Calculated properties

Cs$_{2}$Cr$_{3}$ThO$_{12}$ (space group R32, rhombohedral) was studied in DFT-PBEsol, where its average volume per atom equals 20.0 Å3/atom. Within hybrid DFT (HSE06), LuGaO$_{3}$ (space group R$\bar{3}$, rhombohedral) is found to have a computed electronic band gap of 5.62 eV.